Calculated properties

r²SCAN gives a Si dangling bond (backed by two Si and one O) near the interface of Al2O3 on Si(001) (0.6 Å into the Si from interface 1, the upper (001) face of Si against Al2O3, total charge 0, reaction: among the atoms of Si-H + HCl, a step that breaks Si-H and O-H and forms Si-Cl, Al-O and H-H) (remark: one path at one site in one model; a more direct path may be much lower; not checked against measurements) a TS energy vs. isolated neutral passivated site + HCl(g) of 1.11 eV.